Computed values

DFT (PBEsol) predicts that non-polar orthorhombic (Pbcn) Hf0.5Zr0.5O2 with Ce on 6.25% of the cation sites (stress-free, one quasi-random Hf15Zr15Ce2O64 cell) has a minimum pseudocubic lattice parameter of 4.987 Å, an intermediate pseudocubic lattice parameter of 5.209 Å and a longest pseudocubic lattice constant of 5.681 Å.
r2SCAN + SOC + Boltzmann transport with a constant mean free path predicts that LuNiGe3 in Cmmm, orthorhombic (at the r2SCAN equilibrium geometry, lattice constants ordered c < a < b) (remark: the same calculation in r2SCAN missed its lab check; so anisotropic that a polycrystal's value can lie far from the mean) has a 295 K Hall concentration (unsigned, from the mean Hall coefficient) of 10.6 ×10²² cm⁻³ and a μ_Hall/ℓ (T = 295 K, MFP ℓ in nm) of 0.285 cm²/(V s).
ωB97M-V//ωB97X-D3(BJ) predicts that gaseous PtCl3 (name: platinum trichloride) has a Pt(5d) character of the attached electron's orbital at the anion's equilibrium geometry of 62 %, a Cl(3p) character of the attached electron's orbital at the anion's equilibrium geometry of 38 % and a root-mean-square radius of the excess electron's orbital at the optimized anion geometry of 1.8 Å.
a collision-limit estimate on ωB97M(2)//PBE0-D3(BJ) predicts that the gas-phase reaction ZnMe(CH2tBu) → ZnMe + CH2tBu (remark: not checked against measurements) has an upper-limit estimate of log10(k∞ / s⁻¹) at T = 200 °C of -14.6, an upper-limit estimate of log10(k∞ / s⁻¹) at T = 300 °C of -8.7 and an upper-limit estimate of log10(k∞ / s⁻¹) at T = 400 °C of -4.6.